First-principles data

optB88-vdW//r²SCAN+rVV10 predicts that the reaction HfCl4 → HfCl3* + Cl* at a full inhibitor layer of p-toluidine (bound by toluidine → C7H8N* + ½ H2; 1.9 per nm²) on bare (0001) face of ruthenium (simulation cell cross-section 1.57 nm²) (remark: not checked against measurements; an unconfirmed saddle; the inhibitors move aside, over an unknown barrier; the top may be a constrained point on the way into the layer) has an apparent activation energy relative to the separated reactants of -1.10 eV, an Ea from the adsorbed state of -0.02 eV and an increase in TS energy caused by the inhibitor, relative to the uninhibited surface, each at its best site of 1.15 eV.
rev-vdW-DF2//r²SCAN+rVV10 gives the reaction O-[C5H10F3Si]* + MoO2Cl2 → O-MoOCl2(O[C5H10F3Si])* at a full inhibitor layer of (dimethylamino)dimethyl(3,3,3-trifluoropropyl)silane (bound by SiMe2(C2H4CF3)(NMe2) + H* → SiC5H10F3* + C2H7N; 2.1 per nm²) on a-SiO2 (4.1 OH/nm²) (simulation cell cross-section 1.45 nm²) (remark: not checked against measurements; an unconfirmed saddle; one patch of a glass that a learned potential made; the slab has a lower form) an apparent activation energy relative to the separated reactants of 1.53 eV and an Ea from the adsorbed state of 1.97 eV.
HSE06-D3(BJ)//r²SCAN+rVV10 predicts that the reaction [C6H6N]* + MoO2Cl2 → Cl* + [C6H6N]MoO2Cl at a full inhibitor layer of aniline (bound by aniline + NH2* → C6H6N* + NH3; 3.8 per nm²) on aminated monoclinic HfO2(001), with 3.8 bridging NH2 and 3.8 bridging OH per nm² (1.06 nm² cell) (remark: not checked against measurements; an unconfirmed saddle; the slab has a lower form) has an apparent activation energy relative to the separated reactants of 0.50 eV and an Ea from the adsorbed state of 1.22 eV.
rev-vdW-DF2//r²SCAN+rVV10 gives the reaction LaCp3 → C15H14La* + H* (by C-H scission; LaCp3 = tris(cyclopentadienyl)lanthanum) at a full inhibitor layer of aniline (bound by aniline → C6H6N* + ½ H2; 2.7 per nm²) on bare (110) face of tungsten (simulation cell cross-section 1.48 nm²) (remark: not checked against measurements; an unconfirmed saddle; the inhibitors move aside, over an unknown barrier) an apparent activation energy relative to the separated reactants of 0.32 eV, an Ea from the adsorbed state of 1.31 eV and an increase in TS energy caused by the inhibitor, relative to the uninhibited surface, each at its best site of 3.28 eV.
optB88-vdW//r²SCAN+rVV10 predicts that the reaction Ru(dmpd)2 → Ru(dmpd)* + dmpd* (Ru(dmpd)2 = bis(2,4-dimethylpentadienyl)ruthenium) at a full inhibitor layer of butanethiol (bound by BuSH → C4H9S* + ½ H2; 6.1 per nm²) on bare (111) face of copper (simulation cell cross-section 1.48 nm²) (remark: not checked against measurements; a surface atom is drawn up, over an unknown barrier; from a constrained structure, not a true saddle) has an apparent activation energy relative to the separated reactants of 3.41 eV, an Ea from the adsorbed state of 4.02 eV and an increase in TS energy caused by the inhibitor, relative to the uninhibited surface, each at its best site of 2.65 eV.
r²SCAN+rVV10 gives the reaction LaCp3 → C15H14La* + H* (by C-H scission, on the surface's metal atoms; LaCp3 = tris(cyclopentadienyl)lanthanum) at a full inhibitor layer of aniline (bound by aniline → C6H6N* + ½ H2; 4.5 per nm²) on bare TiN(100) (1.78 nm² cell) (remark: not checked against measurements; other bonds change too) an apparent activation energy relative to the separated reactants of 2.13 eV, an increase in TS energy caused by the inhibitor, relative to the uninhibited surface, each at its best site of 2.26 eV and a final-state energy with products adsorbed, relative to reactants at infinite separation of 2.08 eV.